Computed values

According to r2SCAN+rVV10, atomic Cl adsorbed on bare zinc-blende ZnS(110) (coverage 0.82 per nm²) (remark: this method missed its lab check; the gap nearly closes, so it's sensitive to the cell and method) has an adsorption energy E_ads (negative = exothermic) of -1.47 eV and a binding energy relative to ½ Cl2 (negative = more stable than ½ Cl2) of -0.16 eV.